Computed values

[r²SCAN] Ba2LaTi3H3O6 [P-3m1, trigonal]: net magnetic moment = 0.00 μB per atom
[r²SCAN] Cu2ZnMn(AsO4)2 [C2/m, monoclinic]: density = 5.50 g/cm³, energy above competing phases = 85 meV/atom, cohesive energy = 4.21 eV/atom
[PBEsol+DMFT at 600 K with a fixed double counting, paramagnetic] LaFeSiH [P4/mmm, tetragonal]: paramagnet's gap by DMFT = 0.0 eV, mass enhancement by DMFT = 1.90, electronic heat capacity coefficient γ by DMFT, per formula unit = 18.4 mJ/(mol K²), largest instantaneous local moment along one axis by DMFT = 1.98 μB, paramagnet's largest lasting local moment along one axis by DMFT = 0.90 μB [experiment: LaFeSiH (ZrCuSiAs type, P4/nmm): band gap = 0 eV (a metal, no gap)]
[r²SCAN] CaHf5Pd [P4/nmm, tetragonal]: net magnetic moment = 0.00 μB per atom
[r²SCAN] Sc2Fe3Sn [P-3m1]: formation energy = -0.03 eV per atom
[r²SCAN] TiNbNi2 [Pm, monoclinic]: density = 7.88 g/cm³, energy above competing phases = 20 meV/atom, cohesive energy = 5.42 eV/atom
[the learned potential PET-OMATPES, at its own relaxed structure and not DFT's] V2Mo2CoSi2 [Cmmm, orthorhombic]: volume in a learned potential, at its own relaxed structure = 12.76 Å³ per atom, formation energy in a learned potential, at its own relaxed structures = -0.396 eV per atom, energy above rivals in a learned potential, at its own relaxed structures = 97 meV per atom
[r²SCAN] Sc2Mg3Co3 [P4/mmm, tetragonal]: largest atomic moment = 1.40 μB, magnetisation = 0.00 T, size of the spin polarisation at Fermi level = 0.00 %, lead of parallel spins over the best other order = -33 meV per magnetic atom
[r2SCAN+U] NiTiMoO6 [P2/c]: density = 5.24 g/cm³, energy above competing phases = 3 meV/atom
[r²SCAN] TiMo2Fe2Ru4Zn2Sb [I4/mmm, tetragonal], (101) surface: surface energy = 2.24 J/m²
[r2SCAN+rVV10] LiBaBi [P63/mmc]: volume = 33.0 Å³ per atom
[r²SCAN] TlFeO3 [R3m, rhombohedral]: shear modulus = 53 GPa, Young's modulus = 144 GPa
[r2SCAN+rVV10] ordered Hg0.75Zn0.25Te [I-42m, tetragonal], (102) surface: surface energy = 0.30 J/m²
[r²SCAN] SrCoMoN3 [P2_1/c, monoclinic]: density = 5.40 g/cm³, energy above competing phases = 57 meV/atom, cohesive energy = 5.03 eV/atom
[r²SCAN] Er2Al3N5 [Pmn2_1, orthorhombic]: formation energy = -1.76 eV per atom
[r2SCAN+rVV10] Li16Ba3Te11 [R-3m, rhombohedral]: volume = 27.1 Å³ per atom
[r²SCAN] BaB3C2N [C2, monoclinic]: theoretical band gap = 0.37 eV
[r²SCAN] Nd2AlMoO6 [P21/c]: formation energy = -3.13 eV per atom
[r²SCAN] TiTaCr [Cmcm, orthorhombic]: net magnetic moment = 0.00 μB per atom
[r²SCAN] Cr6Co3NiSi2C2 [Pmm2, orthorhombic], (001) surface: surface energy = 1.55 J/m²
[r²SCAN] Hf2Mn3Al [R-3m, rhombohedral], (11-20) surface: surface energy = 2.10 J/m²
[r²SCAN] LiAl2NbO6 [R3]: theoretical band gap = 4.17 eV
[r²SCAN] SrAg3GaSe4 [Fdd2, orthorhombic]: density = 6.21 g/cm³, energy above competing phases = 38 meV/atom, cohesive energy = 3.37 eV/atom
[r²SCAN] Ca3TiO5 [C2/m, monoclinic], spin-restricted: density = 3.35 g/cm³, cohesive energy = 5.90 eV/atom
[r²SCAN] LaScHfO5 [I4/mmm, tetragonal]: density = 5.67 g/cm³, energy above competing phases = 140 meV/atom, cohesive energy = 7.28 eV/atom
[r2SCAN+rVV10] Y2C3Sb [P2_1/c, monoclinic]: density = 5.13 g/cm³, energy above competing phases = 93 meV/atom, cohesive energy = 6.36 eV/atom, states at Fermi level = 0.23 per eV per atom
[r2SCAN+rVV10] AgBi3 [P-3m1, trigonal]: volume = 30.8 Å³ per atom
[r²SCAN] Tl2Hg2Te3 [R-3m, rhombohedral]: formation energy = -0.23 eV per atom
[r2SCAN+U] Y3MnO6 [R-3, rhombohedral]: theoretical band gap = 0.99 eV
[r²SCAN] CoPd5Ge3 [Pmm2, orthorhombic]: density = 10.15 g/cm³, energy above competing phases = 42 meV/atom, cohesive energy = 4.50 eV/atom, states at Fermi level = 0.21 per eV per atom
[r2SCAN+rVV10] MnPt2AsF3 [P-1, triclinic]: largest atomic moment = 4.12 μB, magnetisation = 0.00 T, size of the spin polarisation at Fermi level = 0.00 %, lead of parallel spins over the best other order = -9 meV per magnetic atom
[r²SCAN] Ba3IrO6 [C2/m, monoclinic]: volume = 16.8 Å³ per atom